Calculations on HfTa deposited on amorphous SiO2 with r²SCAN (remark: a learned potential made the glass) yield an EWF of 3.798 eV, a work function of the separated electrode of 3.409 eV and an unrelaxed W_sep of 3.145 J/m^2.
With r²SCAN, we obtain for C incorporated on the As sublattice at the Al0.5Ga0.5As-on-GaAs(001) interface (1.56×10¹⁴ per cm²) an energy difference ΔE (As site in the bulk-like region of GaAs minus main interfacial site) of 0.22 eV, an energy for As-site substitution in the seventh GaAs atomic plane with respect to the main interfacial site of 0.23 eV, an E(As site, GaAs atomic layer 3) − E(main interface site) of 0.27 eV, a total energy with the impurity replacing As in the first atomic layer of GaAs minus that with it at the main interface site of 0.13 eV, an energy for As-site substitution in the second Al0.5Ga0.5As atomic layer with respect to the main interfacial site of 0.00 eV and an energy difference ΔE (As site in the bulk-like region of Al0.5Ga0.5As minus main interfacial site) of 0.07 eV.
Calculations on the AlxGa1−xP (x = 0.8125)/In0.0625Al0.75Ga0.1875As interface, pseudomorphic on GaAs(110) with HSE06 + spin-orbit coupling yield a conduction-band offset (In0.0625Al0.75Ga0.1875As minus Al0.8125Ga0.1875P) of 0.287 eV, a valence-band offset (Al0.8125Ga0.1875P minus In0.0625Al0.75Ga0.1875As) of -0.424 eV, a calculated E_g(Al0.8125Ga0.1875P) of 2.016 eV and a calculated E_g(In0.0625Al0.75Ga0.1875As) of 1.879 eV.
With r2SCAN with HSE06 band edges, we obtain for AlN(10-10) covered by NiSi (remark: this method failed its lab check) an n-SBH of 2.48 eV and a p-SBH of 3.13 eV.
With HSE06, we obtain for the interface of β-Si3N4 on Si(111) (remark: an idealized interface; this method failed its lab check) a valence-band offset (Si3N4 minus Si) of -1.31 eV and a conduction-band offset (Si3N4 minus Si) of 3.44 eV.
Calculations on P-6m2 MoP(10-10) on R-3m TlBiTe2(10-14) with r2SCAN+rVV10 yield a shortest nearest-neighbour distance across the interface of 2.61 Å and a potential step due to the interface dipole of 1.01 eV.
With r2SCAN with HSE06 band edges, we obtain for Si(111) covered by Y3Si5, with La segregation (remark: this method failed its lab check) an n-SBH of 0.24 eV and a p-SBH of 0.88 eV.
Calculations on ZnSe(001) covered by Ni3Ga with r²SCAN yield an interfacial energy γ of 1.12 J/m^2.
Calculations on cubic V3Sn(110) on top of cubic AlAs(110) with r2SCAN+rVV10 with HSE06 band edges (remark: this method failed a lab check: a barrier's change between two metals on one substrate) yield an n-SBH of 0.73 eV and a p-SBH of 1.25 eV.
With HSE06 + spin-orbit coupling, we obtain for the In0.625Ga0.375As0.625Sb0.375/GaSb interface, pseudomorphic on GaSb(001) a conduction-band offset (GaSb minus In0.625Ga0.375As0.625Sb0.375) of 0.640 eV, a valence-band offset (In0.625Ga0.375As0.625Sb0.375 minus GaSb) of -0.276 eV, a calculated E_g(In0.625Ga0.375As0.625Sb0.375) of 0.225 eV and a calculated E_g(GaSb) of 0.589 eV.
Calculations on a film of tetragonal CuAlSe2(110) on cubic AlP(110) with r2SCAN+rVV10 yield a valence-band offset (CuAlSe2 minus AlP) of 0.69 eV.
Calculations on cubic YH2(111)/cubic SrF2(111) with r2SCAN+rVV10 yield a shortest nearest-neighbour distance across the interface of 2.28 Å and a potential step due to the interface dipole of 1.07 eV.
Calculations on largely disordered Ti3Ca deposited on amorphous HfO2 with r2SCAN with HSE06 band edges (remark: a learned potential made the glass; doubtful) yield a p-SBH of 4.557 eV.
With r2SCAN+rVV10, we obtain for C2/m As2Te3(001) on P-3m1 La2O3(01-11) a work of interfacial separation of 0.49 J/m^2, a shortest nearest-neighbour distance across the interface of 3.00 Å and a potential step due to the interface dipole of 0.62 eV.
Calculations on InAs(001) covered by α-FeSi2 with r2SCAN with HSE06 band edges (remark: this method failed a lab check: a barrier's change between two contacts on one III–V crystal; this method failed a lab check: a barrier's change between two nitrides or other such compounds on Si or Ge) yield an n-SBH of -0.43 eV and a p-SBH of 0.68 eV.
Calculations on the InxAl1−xN (x = 0.125)/AlxGa1−xN (x = 0.5625) interface, pseudomorphic on AlN(0001) with HSE06 + spin-orbit coupling (remark: this method failed a lab check: barrier for holes) yield a valence-band offset (In0.125Al0.875N minus Al0.5625Ga0.4375N) of -0.032 eV.
Calculations on the Al0.9375Ga0.0625As0.125Sb0.875/AlxGa1−xSb (x = 0.0625) interface, pseudomorphic on InAs0.8125Sb0.1875(001) with HSE06 + spin-orbit coupling yield a conduction-band offset (Al0.0625Ga0.9375Sb minus Al0.9375Ga0.0625As0.125Sb0.875) of -0.404 eV, a valence-band offset (Al0.9375Ga0.0625As0.125Sb0.875 minus Al0.0625Ga0.9375Sb) of -0.448 eV, a calculated E_g(Al0.9375Ga0.0625As0.125Sb0.875) of 1.371 eV and a calculated E_g(Al0.0625Ga0.9375Sb) of 0.518 eV.
Calculations on NbPt2 on Ge(001) with r2SCAN with HSE06 band edges (remark: this method failed its lab check) yield an n-SBH of 0.66 eV and a p-SBH of -0.01 eV.
Calculations on tetragonal HgCdTe2(112) [zincblende (110)]/chalcopyrite-type ZnSnSb2(110), fit 4 with r2SCAN+rVV10 yield a work of separation (WoS) of 0.95 J/m^2, a smallest atom-to-atom distance between the two slabs of 2.64 Å and an interface dipole barrier of 0.07 eV.
Calculations on C54 RuAl2(101)/orthorhombic CaBr2(100) with r2SCAN+rVV10 yield a work of interfacial separation of 0.37 J/m^2, a shortest nearest-neighbour distance across the interface of 2.55 Å and a potential step due to the interface dipole of -0.69 eV.
Calculations on amorphous BeSrO2 on top of 4H-SiC with r2SCAN with hybrid band edges (remark: a learned potential made the glass; this method failed a lab check: barrier for electrons) yield an electron tunneling barrier of -0.17 eV.
Calculations on largely disordered Be3Pd deposited on amorphous HfO2, with 7 interfacial O atoms per nm² with r²SCAN (remark: a learned potential made the glass) yield a work function of the separated electrode of 4.130 eV.
With r2SCAN+rVV10, we obtain for orthorhombic In4Se3(010)/cubic Mg3NF3(100) a work of interfacial separation of 0.31 J/m^2, a shortest nearest-neighbour distance across the interface of 2.58 Å and a potential step due to the interface dipole of 1.04 eV.
Calculations on P63/mmc Hf(10-11) on P-43m Cu3NbSe4(110) with r2SCAN+rVV10 (remark: this method failed a lab check: work of separation) yield a work of interfacial separation of 2.46 J/m^2.
With r2SCAN+rVV10, we obtain for Cmcm ZrSi(001) on Cmc21 Si2N2O(110) (remark: this method failed a lab check: work of separation) a work of interfacial separation of 2.03 J/m^2.
Calculations on 4H-SiC(0001) covered by RuO2 with r2SCAN with HSE06 band edges (remark: this method failed its lab check) yield an n-SBH of 1.75 eV and a p-SBH of 1.38 eV.
Calculations on Si(110) covered by Cr3Si, with O segregation with r²SCAN yield an interfacial energy γ of 0.25 J/m^2.
Calculations on a film of Hf(0001) on Si-terminated CoSi(111) with r2SCAN+rVV10 yield an equilibrium interface separation d_eq of 1.58 Å.
Calculations on crystalline Ir deposited on amorphous Al2O3, with 4.5 interfacial O atoms per nm² with r²SCAN (remark: a learned potential made the glass; this method failed its lab check) yield an EWF of 5.791 eV.
Calculations on rock-salt NbN(100)/hexagonal GaN(10-10) with r2SCAN+rVV10 (remark: this method failed a lab check: work of separation) yield a work of interfacial separation of 1.86 J/m^2.
With r2SCAN+rVV10, we obtain for P63/mmc PtSn(10-10) on F-43m NdPdBi(110) a shortest nearest-neighbour distance across the interface of 2.65 Å and a potential step due to the interface dipole of 0.96 eV.
Calculations on C in place of As at the interface of Al(001) on GaAs(001), ending in As (1.56×10¹⁴ per cm²) with r²SCAN (remark: an idealized interface; this method failed its lab check on Si and Ge) yield a dopant energy at the interface relative to that in bulk GaAs of -0.75 eV and a ΔSBH for electrons (doped − undoped) of 0.18 eV.